{"formula": "glassy Sb0.5S0.28Te0.22", "xc": "r2SCAN+rVV10", "remark": "a learned potential made the glass", "mass per unit volume [g/cm3]": 5.188, "elastic modulus [GPa]": 21.661, "⟨CN⟩": 2.623, "average bond length [Å]": 2.718, "formation energy per atom (E_form) [eV/atom]": -0.066}
{"formula": "glassy O-Al (40 at.% Al, balance O)", "case": "C_{Al}, site-averaged", "xc": "HSE06", "remark": "this method missed its lab check; a learned potential made the glass", "ε_vert(0→+1) − E_VBM [eV]": 1.20, "vertical defect level below Ec, charge state 0 to +1 [eV]": 4.30, "ε_vert(0→-1) − E_VBM [eV]": 5.66, "vertical defect level below Ec, charge state 0 to -1 [eV]": -0.24}